- Na5BrI4 (space group I4/mmm), Se substituting for I (site 2 of 2), 1 in 12: DFT-r2SCAN calculated widest gap near the Fermi level 3.385 eV, calculated gap between filled and empty levels 0.624 eV
- trigonal CaMnF6 (space group No. 149), neutral Mn self-interstitial (Mn_i), cell size N_atoms = 24: DFT-PBEsol net spin moment of the cell 16 μB, largest spin moment on one atom 3.974 μB
- cubic ordered Ba0.5Sr0.5Hg2 (space group No. 216): DFT-PBEsol energy of formation -0.5 eV/atom
- monoclinic MgZnBiSbN4 (space group No. 7): DFT-HSE06 energy of mixing from Mg2BiSbN4 and Zn2BiSbN4 in the Pmn21 structure 1.777 meV/atom
- orthorhombic CsKCdSn (space group No. 38), neutral Cs monovacancy (V_Cs), cell size N_atoms = 32: DFT-HSE06 calculated widest gap near the Fermi level 0.227 eV, largest spin moment on one atom 0.197 μB
- rhombohedral Ta3C2 (10-11) (space group No. 167), 9.0 Å thick layer: HSE03 density of states within about 0.2 eV of the Fermi level 0.424 states/eV per atom
- orthorhombic MoRu2Co (space group No. 25): DFT-HSE06 calculated band gap 0.0 eV
- orthorhombic Sc5Si2Sb (space group No. 69), Zr replacing Sc (Zr_Sc) (4-fold site), sublattice concentration 1/20: optB88-vdW (remark: doubtful: it includes the strain energy of another functional's geometry) substitution energy 0.1 eV
- tetragonal BaMg2As2 (100) (space group No. 139), 12.9 Å thick layer: TASK ionization energy 3.8 eV
- tetragonal Ta3Mo2 (110) (space group No. 139), 9.1 Å thick layer: r²SCAN+SOC density of states within about 0.2 eV of the Fermi level 0.788 states/eV per atom
- rhombohedral In3Se4 (space group No. 166), 2D form, 2 ML: r²SCAN+D3(BJ) (remark: doubtful) cleavage energy 0.3 J/m2
- Si8C5Ge3 (space group Cm), P substituting for Ge (site 1 of 3), 1 in 6: DFT-HSE06 density of states within about 0.4 eV of the Fermi level 0.095 states/eV per atom
- FeCu4SeS3 (space group Cm): DFT-PBEsol volume 17 Å³/atom
- monoclinic Ta4W3 (010) (space group No. 8), 8.0 Å thick layer: DFT-r2SCAN mean distance to the nearest neighbour 2.642 Å, distance between the film's outermost nuclei 6.351 Å, shortest distance between two atoms 2.519 Å
- monoclinic MgBe2S3 (010) (space group No. 9), 10.9 Å thick layer: DFT-r2SCAN electron affinity 2.5 eV
- tetragonal ZrRuPdGa (space group No. 119): r²SCAN+D3(BJ)-ATM volume 16 Å³/atom
- Ge2Si3 (space group C2/c): DFT-HSE06 lattice constant a 12.35 Å, lattice constant b 5.520 Å, lattice constant c 8.731 Å, density 3.621 g/cm³, mean distance to the nearest neighbour 2.369 Å, β of the conventional cell 135.0 °
- orthorhombic Mg5Sc6Al (space group No. 65), neutral H in an interstitial position (H_i), cell size N_atoms = 36: DFT (LDA) density of states within about 0.4 eV of the Fermi level 0.936 states/eV per atom
- trigonal CsScCdBr6 (space group No. 149), S replacing Br (S_Br), sublattice concentration 1/18: DFT-HSE06 lattice constant a 7.082 Å, lattice constant c 8.204 Å, mean distance from the doped site to its 2 nearest neighbours 2.579 Å, change in volume per atom -0.437 %
- tetragonal LaPd4Sn6 (space group No. 121): DFT-PBEsol (remark: without LO-TO splitting) top optical phonon 213 cm-1
- hexagonal CsZnAs (space group No. 187), neutral Zn monovacancy (V_Zn), cell size N_atoms = 36: RS-DDH largest spin moment on one atom 0.180 μB
- thortveitite-type indium pyrosilicate: DSH calculated widest gap near the Fermi level 6.496 eV, calculated gap between filled and empty levels 6.496 eV
- tolbachite (CuCl2) (space group C2/m), sheet, 5 layers: DFT (LDA) net moment 0.0 μB/atom
- Sr4Au2N (space group I4/mmm), (100) surface, 7.6 Å film: HISS density of states within about 0.2 eV of the Fermi level 0.472 states/eV per atom
- tetragonal MoPt12In3 (space group No. 123), neutral In monovacancy (V_In) (site 2 of 2), cell size N_atoms = 32: DFT-HSE06 density of states within about 0.4 eV of the Fermi level 0.553 states/eV per atom
- cubic Fe2CoGe (space group No. 216): DFT (LDA) density of states within about 0.4 eV of the Fermi level 0.821 states/eV per atom, spin polarisation near the Fermi level -17.43 %, largest spin moment on one atom 2.576 μB
- monoclinic La2Ru2CGe2 (space group No. 12): vdW-DF3-opt1 density of states within about 0.4 eV of the Fermi level 0.519 states/eV per atom
- quadruple perovskite LuFe4Cu3O12, Hg replacing Cu (Hg_Cu), sublattice concentration 1/6: DFT-r2SCAN (remark: doubtful) lattice constant a 7.326 Å, mean distance from the doped site to its 4 nearest neighbours 2.183 Å, change in volume per atom 2.499 %
- rhombohedral SrIn2P2 (space group No. 166), As replacing P (As_P), sublattice concentration 1/14: DFT-PBEsol substitution energy 0.1 eV
- SrMg4Ga2 (space group Cmmm), (100) surface, 9.0 Å film: r²SCAN+SOC (remark: doubtful: it includes the strain energy of another functional's geometry) surface energy 0.9 J/m2
- monoclinic YCu4Ga8 (space group No. 12): r²SCAN+D3(BJ) density of states within about 0.4 eV of the Fermi level 0.259 states/eV per atom
- MnCr2SnO6 (space group R3): DFT-r2SCAN lattice constant a 5.169 Å, lattice constant c 13.82 Å